According to PET-MAD-S 1.6 (machine-learned potential), the (111) surface of cubic K2PtBr6 (space group Fm-3m) (11.5 Å film) has a surface energy per unit area of 0.08 J/m^2.
At the EAM (force field) level, the (10-10) face of Al3 Cu1 (space group P-3m1) (9.7 Å film) shows a surface energy per unit area of 0.93 J/m^2.
At the PET-MAD-S 1.6 (machine-learned potential) level, the (100) face of Al4 Sr1 (space group I4/mmm) (6.6 Å film) shows a surface energy per unit area of 0.90 J/m^2.
According to DFT (PBEsol), the (11-20) face of Fe1 Pd1 Si4 (space group R-3m) (7.5 Å film) has a surface energy per unit area of 1.62 J/m^2.
At the DFT (PBE) level, the (11-20) surface of CuPt-ordered Ga2PAs (space group R3m) (6.0 Å film) shows a surface energy per unit area of 0.68 J/m^2.
According to DFT (r2SCAN), the (001) face of pyrite-type rhodium ditelluride (9.6 Å film) has a surface energy per unit area of 0.45 J/m^2.
At the DFT (PBE) level, the (110) face of gallium(III) antimonide-I (13.0 Å film) (remark: doubtful: it includes the strain energy of another functional's geometry) shows a surface energy per unit area of 0.47 J/m^2.
According to DFT (PBE), the (001) surface of rock-salt NbC (space group Fm-3m) (13.3 Å film) (remark: doubtful: it includes the strain energy of another functional's geometry) has a surface energy per unit area of 1.31 J/m^2. In experiments on NbC (Fm-3m), the mean surface energy is 2.35 J/m².
At the PBE+D3(BJ) level, the (101) face of copper monoxide (CuO) (space group P42/mmc) (7.7 Å film) (remark: doubtful: it includes the strain energy of another functional's geometry) shows a surface energy per unit area of 0.98 J/m^2.
At the MACE-MPA-0 (machine-learned potential) level, the (100) face of Co1 Fe1 (space group C2/m) (8.5 Å film) shows a surface energy per unit area of 2.61 J/m^2.
According to DFT (LDA), the (001) face of B1 magnesium selenide (13.6 Å film) has a surface energy per unit area of 0.48 J/m^2.
According to DFT (LDA), the (110) face of alpha-moly disilicide (6.8 Å film) (remark: doubtful: it includes the strain energy of another functional's geometry) has a surface energy per unit area of 2.49 J/m^2.